First-principles data

Mg2GeSiN4 in Pc by MACE-MPA-0 (machine-learned potential) => bulk elastic modulus 156 GPa
Cd3ZnSeSTe2 in Cm by PET-MAD-S 1.6 (machine-learned potential) => bulk elastic modulus 47 GPa
ordered InP0.4As0.6 in R3m by MACE-MPA-0+D3(BJ) (machine-learned potential) => bulk elastic modulus 63 GPa
Ba3HfO5 in I4/mcm by SevenNet-0 (machine-learned potential) => bulk elastic modulus 57 GPa